First-principles data

compound; system; functional; remark; initial-state O 1s binding-energy shift (relative to its element's mean in the defect-free film) [eV]; initial-state O 1s binding-energy shift (relative to the same atom without the defect) [eV]
amorphous InGaZnO4 cooled from the melt at 270 K/ps; "O atom (bonded to 1 In, 1 Ga and 1 Zn; 3.18 Å from the defect) at interstitial H (charge +1; as a hydroxyl; nearest metals Zn at 2.5 Å, Ga at 2.6 Å, In at 2.6 Å, Zn at 2.9 Å and In at 3.1 Å)"; DFT (r2SCAN); "not checked against measurements; a learned potential made the glass; without the cell's charged background, about 0.2 eV higher per unit of positive charge; with the core hole its sign may differ"; 0.19; 0.19